Computed values

Sn$_2$Ag$_2$Ba in C2/m by r2SCAN → unscreened free-carrier plasma energy ħω_p 5.14 eV, minimum Drude plasma frequency over polarization directions 4.64 eV, energy of the lowest-lying plasmon 10.11 eV, opaque-surface solar absorptance α$_{sol}$ 47 %, T$_{lum}$ (film thickness 10 nm) 33 %, width of the photon-energy range with hyperbolic dispersion 0.00 eV
BaCu2Al in P63/mmc by r2SCAN → unscreened free-carrier plasma energy ħω_p 4.93 eV, minimum Drude plasma frequency over polarization directions 2.20 eV, energy of the lowest-lying plasmon 2.91 eV, width of the transparent window on the high-energy side of the plasmon 0.00 eV, localized surface plasmon resonance quality factor −ε$_1$/ε$_2$ at 633 nm 1.0, opaque-surface solar absorptance α$_{sol}$ 38 %
RhPd in R-3m by r2SCAN → unscreened free-carrier plasma energy ħω_p 6.80 eV, minimum Drude plasma frequency over polarization directions 6.16 eV, energy of the lowest-lying plasmon 8.37 eV, localized surface plasmon resonance quality factor −ε$_1$/ε$_2$ at 633 nm 1.1, opaque-surface solar absorptance α$_{sol}$ 18 %, T$_{lum}$ (film thickness 10 nm) 14 %
Rh$_4$Hf$_3$Y in R$\bar{3}$m by r2SCAN → unscreened free-carrier plasma energy ħω_p 3.69 eV, minimum Drude plasma frequency over polarization directions 3.11 eV, energy of the lowest-lying plasmon 12.68 eV, localized surface plasmon resonance quality factor −ε$_1$/ε$_2$ at 633 nm 0.15, opaque-surface solar absorptance α$_{sol}$ 43 %, T$_{lum}$ (film thickness 10 nm) 30 %
Au$_2$Y in I4/mmm by r2SCAN → unscreened free-carrier plasma energy ħω_p 4.89 eV, minimum Drude plasma frequency over polarization directions 4.80 eV, energy of the lowest-lying plasmon 10.89 eV, opaque-surface solar absorptance α$_{sol}$ 47 %, T$_{lum}$ (film thickness 10 nm) 27 %, width of the photon-energy range with hyperbolic dispersion 0.00 eV
AlTaZr$_2$ in P4/mmm by r2SCAN → unscreened free-carrier plasma energy ħω_p 4.40 eV, minimum Drude plasma frequency over polarization directions 2.89 eV, energy of the lowest-lying plasmon 17.37 eV, opaque-surface solar absorptance α$_{sol}$ 43 %, T$_{lum}$ (film thickness 10 nm) 22 %, width of the photon-energy range with hyperbolic dispersion 0.00 eV
WZr$_2$Si$_2$ in P4/mbm by r2SCAN → unscreened free-carrier plasma energy ħω_p 2.53 eV, minimum Drude plasma frequency over polarization directions 2.43 eV, energy of the lowest-lying plasmon 19.04 eV, opaque-surface solar absorptance α$_{sol}$ 45 %, T$_{lum}$ (film thickness 10 nm) 23 %, width of the photon-energy range with hyperbolic dispersion 0.00 eV
Ta4NiSi in I422 by r2SCAN → unscreened free-carrier plasma energy ħω_p 2.04 eV, minimum Drude plasma frequency over polarization directions 1.87 eV, energy of the lowest-lying plasmon 21.00 eV, opaque-surface solar absorptance α$_{sol}$ 44 %, T$_{lum}$ (film thickness 10 nm) 24 %, width of the photon-energy range with hyperbolic dispersion 0.00 eV
NiFe$_2$Mo in I$\bar{4}$m2 by r2SCAN → unscreened free-carrier plasma energy ħω_p 4.38 eV, minimum Drude plasma frequency over polarization directions 3.47 eV, energy of the lowest-lying plasmon 14.80 eV, opaque-surface solar absorptance α$_{sol}$ 38 %, T$_{lum}$ (film thickness 10 nm) 11 %, width of the photon-energy range with hyperbolic dispersion 0.00 eV
InPd$_8$Sr$_3$ in R3m by r2SCAN → unscreened free-carrier plasma energy ħω_p 2.78 eV, minimum Drude plasma frequency over polarization directions 2.49 eV, energy of the lowest-lying plasmon 8.71 eV, localized surface plasmon resonance quality factor −ε$_1$/ε$_2$ at 633 nm 0.36, opaque-surface solar absorptance α$_{sol}$ 40 %, T$_{lum}$ (film thickness 10 nm) 28 %
In$_2$Au$_3$ in P$\bar{3}$m1 by r2SCAN → unscreened free-carrier plasma energy ħω_p 6.93 eV, minimum Drude plasma frequency over polarization directions 6.36 eV, energy of the lowest-lying plasmon 10.20 eV, localized surface plasmon resonance quality factor −ε$_1$/ε$_2$ at 633 nm 0.93, opaque-surface solar absorptance α$_{sol}$ 24 %, T$_{lum}$ (film thickness 10 nm) 22 %
RuTiZr in Cmcm by r2SCAN → unscreened free-carrier plasma energy ħω_p 3.79 eV, minimum Drude plasma frequency over polarization directions 3.04 eV, energy of the lowest-lying plasmon 14.39 eV, opaque-surface solar absorptance α$_{sol}$ 41 %, T$_{lum}$ (film thickness 10 nm) 17 %, width of the photon-energy range with hyperbolic dispersion 0.00 eV
MgHfZrIn in P4/nmm by r2SCAN → unscreened free-carrier plasma energy ħω_p 2.87 eV, minimum Drude plasma frequency over polarization directions 2.63 eV, energy of the lowest-lying plasmon 14.05 eV, localized surface plasmon resonance quality factor −ε$_1$/ε$_2$ at 633 nm 0.11, opaque-surface solar absorptance α$_{sol}$ 39 %, T$_{lum}$ (film thickness 10 nm) 18 %
Mo2Zn9Al3 in P-3m1 by r2SCAN → unscreened free-carrier plasma energy ħω_p 3.84 eV, minimum Drude plasma frequency over polarization directions 3.76 eV, energy of the lowest-lying plasmon 14.60 eV, opaque-surface solar absorptance α$_{sol}$ 53 %, T$_{lum}$ (film thickness 10 nm) 30 %, width of the photon-energy range with hyperbolic dispersion 0.00 eV
Ti2RhPdGa2 in P-6m2 by r2SCAN → unscreened free-carrier plasma energy ħω_p 4.33 eV, minimum Drude plasma frequency over polarization directions 3.67 eV, energy of the lowest-lying plasmon 16.07 eV, localized surface plasmon resonance quality factor −ε$_1$/ε$_2$ at 633 nm 0.24, opaque-surface solar absorptance α$_{sol}$ 41 %, T$_{lum}$ (film thickness 10 nm) 25 %
Ir$_6$HfMg$_5$ in Cmmm by r2SCAN → unscreened free-carrier plasma energy ħω_p 6.76 eV, minimum Drude plasma frequency over polarization directions 6.52 eV, energy of the lowest-lying plasmon 19.00 eV, localized surface plasmon resonance quality factor −ε$_1$/ε$_2$ at 633 nm 0.12, opaque-surface solar absorptance α$_{sol}$ 34 %, T$_{lum}$ (film thickness 10 nm) 30 %